Computed values

Calculations on the reaction MoCl5 → MoCl4* + Cl* at a full inhibitor layer of HCOOH (bound by HCOOH → CHO2* + ½ H2; 7.4 per nm²) on bare W(110) surface (1.48 nm² slab cell, gas phase at 10 Pa) with transition-state theory on optB88-vdW//r2SCAN+rVV10 (remark: not checked against measurements; from a constrained structure, not a true saddle; the inhibitors move aside, over an unknown barrier; the product can fall back, so it assumes a further step that takes 1 s; the top may be a constrained point on the way into the layer; with estimated vibrations) yield a log10 of the net rate per site in s⁻¹, ignoring competing reactions (250 °C) of -6.0, a log10 of the net rate per site in s⁻¹, ignoring competing reactions (400 °C) of -5.3 and a log10 of the net rate per site in s⁻¹, ignoring competing reactions (550 °C) of -6.8.
With transition-state theory on ωB97M-V//r2SCAN+rVV10, we obtain for the reaction N-H* + Ru(EtCp)2 → N-Ru(EtCp)* + EtCpH (Ru(EtCp)2 = bis(ethylcyclopentadienyl)ruthenium) at a full inhibitor layer of butanoic acid (bound by nPrCOOH + NH2* → C4H7O2* + NH3; 4.3 per nm²) on amorphous Si3N4 with 4.3 NH2 and 4.3 NH per nm² (1.16 nm² cell, gas at 10 Pa) (remark: not checked against measurements; from a constrained structure, not a true saddle; its edge-sharing tetrahedra may be unusually reactive; one patch of a glass that a learned potential made; the final products' energy is unknown; the slab has a lower form; with estimated vibrations) a log10 of the net rate per site in s⁻¹, ignoring competing reactions (150 °C) of -67.1, a log10 of the net rate per site in s⁻¹, ignoring competing reactions (250 °C) of -54.5 and a log10 of the net rate per site in s⁻¹, ignoring competing reactions (350 °C) of -46.0.
Calculations on the reaction [C2H3O2]* + Hf(NMe2)4 → NMe2* + [C2H3O2]Hf(NMe2)3 (Hf(NMe2)4 = tetrakis(dimethylamido)hafnium) at a full inhibitor layer of acetic acid (bound by AcOH + OH* → C2H3O2* + H2O; 3.4 per nm²), less one molecule per cell, on amorphous SiO$_{2}$ with 4.1 OH/nm² (1.45 nm² slab cell, gas phase at 10 Pa) with transition-state theory on rev-vdW-DF2//r2SCAN+rVV10 (remark: not checked against measurements; an unconfirmed saddle; one patch of a glass that a learned potential made; the slab has a lower form; with estimated vibrations) yield a log10 of the net rate per site in s⁻¹, ignoring competing reactions (150 °C) of -2.3, a log10 of the net rate per site in s⁻¹, ignoring competing reactions (250 °C) of -2.9 and a log10 of the net rate per site in s⁻¹, ignoring competing reactions (350 °C) of -3.3.
Calculations on the reaction [C2H3O2]* + MoF6 → F* + [C2H3O2]MoF5* at a full inhibitor layer of acetic acid (bound by AcOH → C2H3O2* + ½ H2; 5.6 per nm²), less one molecule per cell, on bare TiN(100) surface (1.78 nm² slab cell, gas phase at 10 Pa) with transition-state theory on optB88-vdW//r2SCAN+rVV10 (remark: not checked against measurements; other bonds change too; the product can fall back, so it assumes a further step that takes 1 s; with estimated vibrations) yield a log10 of the net rate per site in s⁻¹, ignoring competing reactions (250 °C) of -16.9, a log10 of the net rate per site in s⁻¹, ignoring competing reactions (400 °C) of -13.1 and a log10 of the net rate per site in s⁻¹, ignoring competing reactions (550 °C) of -10.7.
Calculations on the reaction Hf(NEtMe)4 → Hf(NEtMe)3* + NEtMe* (Hf(NEtMe)4 = tetrakis(ethylmethylamido)hafnium) at a full inhibitor layer of bis(dimethylamino)dimethylsilane (bound by SiMe2(NMe2)2 → SiC6H17N2* + ½ H2; 1.9 per nm²) on bare Ru(0001) (1.57 nm² cell, gas at 10 Pa) with transition-state theory on r2SCAN+rVV10 (remark: not checked against measurements; a product has no bond to the surface, and might desorb; an unconfirmed saddle; other bonds change too; the inhibitors move aside, over an unknown barrier; the product can fall back, so it assumes a further step that takes 1 s; with estimated vibrations) yield a log10 of the net rate per site in s⁻¹, ignoring competing reactions (150 °C) of -34.8, a log10 of the net rate per site in s⁻¹, ignoring competing reactions (250 °C) of -32.0 and a log10 of the net rate per site in s⁻¹, ignoring competing reactions (350 °C) of -30.1.
Calculations on the reaction RuCp2 → C10H9Ru* + H* (by C-H scission; RuCp2 = bis(cyclopentadienyl)ruthenium) at a full inhibitor layer of pyridine (bound by pyridine → C5H4N* + ½ H2; 4.7 per nm²), less one molecule per cell, on bare Cu(111) surface (1.48 nm² slab cell, gas phase at 10 Pa) with transition-state theory on r2SCAN+rVV10 (remark: not checked against measurements; assumes that the H is carried off; with estimated vibrations) yield a log10 of the net rate per site in s⁻¹, ignoring competing reactions (150 °C) of -12.6, a log10 of the net rate per site in s⁻¹, ignoring competing reactions (250 °C) of -10.2 and a log10 of the net rate per site in s⁻¹, ignoring competing reactions (350 °C) of -8.5.
With transition-state theory on optB88-vdW//r2SCAN+rVV10, we obtain for the reaction [C2H5S]* + HfCl4 → Cl* + [C2H5S]HfCl3 at a full inhibitor layer of ethanethiol (bound by EtSH + OH* → C2H5S* + H2O; 3.3 per nm²), less one molecule per cell, on amorphous HfO$_{2}$ with 6.7 OH/nm² (1.19 nm² slab cell, gas phase at 10 Pa) (remark: not checked against measurements; from a constrained structure, not a true saddle; in the adsorbed product the ligand only bridges to the surface; one patch of a glass that a learned potential made; the true top may be higher; with estimated vibrations) a log10 of the net rate per site in s⁻¹, ignoring competing reactions (150 °C) of -5.2, a log10 of the net rate per site in s⁻¹, ignoring competing reactions (250 °C) of -0.4 and a log10 of the net rate per site in s⁻¹, ignoring competing reactions (350 °C) of 2.8.
Calculations on the reaction [C3H7O]* + Mo(CO)6 → [C3H7O]Mo(CO)5* + CO at a full inhibitor layer of isopropanol (bound by iPrOH + OH* → C3H7O* + H2O; 3.6 per nm²), less one molecule per cell, on amorphous Al$_{2}$O$_{3}$ with 7.2 OH/nm² (1.11 nm² slab cell, gas phase at 10 Pa) with transition-state theory on ωB97M-V//r2SCAN+rVV10 (remark: not checked against measurements; one patch of a glass that a learned potential made; the slab has a lower form; with estimated vibrations) yield a log10 of the net rate per site in s⁻¹, ignoring competing reactions (150 °C) of -7.4, a log10 of the net rate per site in s⁻¹, ignoring competing reactions (250 °C) of -6.0 and a log10 of the net rate per site in s⁻¹, ignoring competing reactions (350 °C) of -5.1.
With transition-state theory on rev-vdW-DF2//r2SCAN+rVV10, we obtain for the reaction Mo(PhEt)2 → C16H19Mo* + H* (by C-H scission; Mo(PhEt)2 = bis(ethylbenzene)molybdenum) at a full inhibitor layer of acetylacetone (enol) (bound by Hacac → C5H7O2* + ½ H2; 3.3 per nm²) on bare Mo(110) surface (1.54 nm² slab cell, gas phase at 10 Pa) (remark: not checked against measurements; assumes that the H is carried off; with estimated vibrations) a log10 of the net rate per site in s⁻¹, ignoring competing reactions (150 °C) of -20.0, a log10 of the net rate per site in s⁻¹, ignoring competing reactions (250 °C) of -16.6 and a log10 of the net rate per site in s⁻¹, ignoring competing reactions (350 °C) of -14.3.